{"formula": "Ba4As2S", "sg": "Fd-3m, no. 227", "xc": "r2SCAN+rVV10", "electrons per atom (filled shells, S 3p)": 5.5, "band centre from the valence band top (filled shells, S 3p) [eV]": -1.78}
{"formula": "RbZnPuTe3", "sg": "Cmcm, no. 63", "xc": "r2SCAN+rVV10 shifted to the HSE06 gap", "refractive index at 589 nm (along a)": 3.31, "refractive index at 589 nm (along b)": 2.55, "refractive index at 589 nm (along c)": 2.94}
{"formula": "orthorhombic CsPbBr3", "sg": "Pnma", "experiment": "Young's modulus 15.8 GPa, density 4.86 g/cm³ (orthorhombic), bulk modulus 15.5 GPa", "xc": "r2SCAN+rVV10", "shear modulus [GPa]": 8.7, "Young's modulus [GPa]": 22.7, "Poisson ratio": 0.30, "density [g/cm³]": 5.23, "hydrostatic bulk modulus [GPa]": 18.7, "universal anisotropy index": 0.36}
{"formula": "CrNiSb2", "sg": "P-3m1, no. 164", "xc": "DFT (r2SCAN)", "interband ε2 (3 eV)": 12, "interband ε2 (5 eV)": 8.9}
{"formula": "Cs2KLiTe2", "sg": "Ibam, no. 72", "xc": "r2SCAN+rVV10", "quadrupole coupling size (K) [MHz]": 3.13, "highest NQR line (K) [MHz]": 1.62, "field gradient Vzz (Li) [×10²¹ V/m²]": -0.033, "field gradient's asymmetry (Li)": 0.19, "quadrupole coupling size (Li) [MHz]": 0.032, "highest NQR line (Li) [MHz]": 0.016}
{"formula": "Sr2Pt4AuAs3", "sg": "P-4m2", "xc": "DFT (r2SCAN)", "electrons per atom (filled shells, Pt 5d)": 9.0, "band centre from the Fermi level (filled shells, Pt 5d) [eV]": -3.45, "electrons per atom (filled shells, Au 5d)": 9.7, "band centre from the Fermi level (filled shells, Au 5d) [eV]": -4.51, "electrons per atom (filled shells, As 4s)": 1.7, "band centre from the Fermi level (filled shells, As 4s) [eV]": -11.84}
{"formula": "Er2O2Se", "sg": "P-3m1", "xc": "DFT (r2SCAN)", "hole mass (in the ab plane) [m_e]": 0.52, "hole mass (along c) [m_e]": 4.7}
{"formula": "Cs2(O2)F6", "sg": "P1, no. 1", "xc": "DFT (r2SCAN)", "electrons per atom (filled shells, Cs 5p)": 6.0, "band centre from the valence band top (filled shells, Cs 5p) [eV]": -4.77, "electrons per atom (filled shells, O 2p)": 3.4, "band centre from the valence band top (filled shells, O 2p) [eV]": -6.84, "electrons per atom (filled shells, F 2p)": 5.4, "band centre from the valence band top (filled shells, F 2p) [eV]": -1.65}
{"formula": "LaPt3In2", "sg": "Pnma", "xc": "DFT (r2SCAN)", "calculated band gap [eV]": 0.0}
{"formula": "Co2Ni5Pt2", "sg": "C2/m, no. 12", "xc": "DFT (r2SCAN)", "states at the Fermi level [per eV per atom]": 0.95}
{"formula": "Rb2CoFeSe4", "sg": "Fddd, no. 70", "xc": "r2SCAN+rVV10", "electrons per atom (filled shells, Rb 4p)": 6.0, "band centre from the Fermi level (filled shells, Rb 4p) [eV]": -10.97, "electrons per atom (filled shells, Co 3d)": 7.5, "band centre from the Fermi level (filled shells, Co 3d) [eV]": -2.88, "electrons per atom (filled shells, Fe 3d)": 6.3, "band centre from the Fermi level (filled shells, Fe 3d) [eV]": -3.73}
{"formula": "Ti2Ni4Zn3", "sg": "C2/m, no. 12", "xc": "DFT (r2SCAN)", "electrons per atom (filled shells, Ti 3d)": 3.1, "band centre from the Fermi level (filled shells, Ti 3d) [eV]": -2.54, "electrons per atom (filled shells, Ni 3d)": 8.9, "band centre from the Fermi level (filled shells, Ni 3d) [eV]": -2.44, "electrons per atom (filled shells, Zn 3d)": 9.9, "band centre from the Fermi level (filled shells, Zn 3d) [eV]": -7.78}